{"compound": "TiSiN2O", "space_group": "Cc", "method": "HSEsol", "theoretical band gap E_g [eV]": 3.65}
{"compound": "PbHf2SiO8", "space_group": "P3m1, #156", "method": "DFT (PBE)", "theoretical band gap E_g [eV]": 1.50}
{"compound": "zinc-blende CuBr", "system": "+3% biaxial (001) strain at constant perpendicular cell length", "method": "rev-vdW-DF2", "remark": "doubtful: the gap is so narrow that the bands may be crossed or inverted", "theoretical band gap E_g [eV]": 0.11, "experimental value": "unstrained CuBr (zincblende, F-43m): band gap = 3.1 eV"}
{"compound": "MgZnO2", "space_group": "R-3m, #166", "method": "revTPSS", "theoretical band gap E_g [eV]": 2.39, "experimental value": "Mg0.5Zn0.5O (alloy): band gap = 4.5 eV (film, metastable solid solution)"}